Simulation summary

## amorphous HfO2 with 6.7 OH per nm², reaction O-H* + MoCl5 → O-MoCl4* + HCl at a full inhibitor layer of 3-hexyne (bound by hexyne + H* → C6H11*; 2.5 per nm²), less one molecule per cell,, 1.19 nm² cell
r²SCAN+rVV10 results
remark: not checked against measurements; one patch of a glass that a learned potential made
overall reaction energy, separated reactants to separated products: -1.23 eV

## bare TiN(100) surface, reaction MoCl5 → MoCl4* + Cl* at a full inhibitor layer of pyridine (bound by pyridine → C5H4N* + ½ H2; 4.5 per nm²), 1.78 nm² supercell
optB88-vdW//r²SCAN+rVV10 results
remark: not checked against measurements
reaction energy to the adsorbed products, relative to the separated reactants: -2.28 eV

## reaction Ta((CH3)3CN)(N(CH3)2)(NH)* → Ta((CH3)3CN)(HN(CH3)2)N* on N-terminated ε-TaN(10-11)
RPBE//rev-vdW-DF2 results
remark: this method puts whole depositions too far uphill
reaction energy for separately adsorbed reactants and products: 0.66 eV

## amorphous phase of Si3N4, reaction Si-N + H2 → Si-H + H-N of one molecule with one Si-N bond, lowest-lying among such bonds considered
rev-vdW-DF2 on r²SCAN+rVV10 geometries results
remark: the same calculation in r2SCAN+rVV10 missed its lab check on reaction energies; a learned potential made the glass; the attacked bond doesn't fully break
reaction energy relative to the gas-phase molecule and the pristine glass (negative = exothermic): -0.24 eV

## Mo(HI)NI2_ads → MoNI2_ads + HI_ads on Mo2N(001) (β phase, Mo/N surface termination)
RPBE//rev-vdW-DF2 results
remark: this method puts whole depositions too far uphill
reaction energy for separately adsorbed reactants and products: -0.27 eV

## bare MgO(100) surface, ligand transfer O* + NbF5 → O-NbF4* + F*, which hands F to a top Mg atom (originally bonded to 5 O), 1.41 nm² surface cell
ωB97M-V//r²SCAN+rVV10 results
remark: not checked against measurements; other bonds change too
reaction energy from the separated reactants to the product, at the best site found: -4.07 eV

## the reaction Ir(C2H4)(Cp)* → Ir(Cp)* + C2H4* on Ir(211)
optB88-vdW//rev-vdW-DF2 results
remark: this method puts whole depositions too far uphill
reaction energy for separately adsorbed reactants and products: -0.91 eV

## densified form of amorphous SiO2, reaction Si-O + HF → Si-F + H-O of one molecule with one Si-O bond, scission of a representative 1.62 Å bond, with 4 O around the attacked silicon and 2 Si subtending 139° at the leaving oxygen
rev-vdW-DF2 on r²SCAN+rVV10 geometries results
remark: the same calculation in r2SCAN+rVV10 missed its lab check on reaction energies; the glass is a bond-switching model; the attacked bond doesn't fully break
reaction energy relative to the gas-phase molecule and the pristine glass (negative = exothermic): 0.64 eV

## N2* → 2 N* on Co/Si-terminated CoSi(100)
optB88-vdW//rev-vdW-DF2 results
remark: not checked against measurements
reaction energy for separately adsorbed reactants and products: 0.81 eV

## removal of one Cl from adsorbed cyclopentadienyltitanium trichloride by AlH2* to give CpTiCl2* and AlH2Cl* on Al-terminated Al3Ti(110)
rev-vdW-DF2 results
remark: this method puts whole depositions too far uphill
reaction energy for separately adsorbed reactants and products: -1.17 eV

## H-passivated Si(100)-2×1 with each dimer atom bonded to one H, reaction [C4H9O3P]H* + MoCl5 → [C4H9O3P]MoCl4* + HCl at a full inhibitor layer of butylphosphonic acid (bound by BuPO3H2 + H* → PC4H10O3* + H2; 5.1 per nm²), less one molecule per cell,, 1.18 nm² supercell
rev-vdW-DF2//r²SCAN+rVV10 results
remark: not checked against measurements
overall reaction energy, separated reactants to separated products: 0.42 eV

## the reaction CHC(O)CCHCHC* → CCHCHCCO* + CH* on Rh(211)
RPBE//rev-vdW-DF2 results
remark: not checked against measurements
reaction energy for separately adsorbed reactants and products: -0.41 eV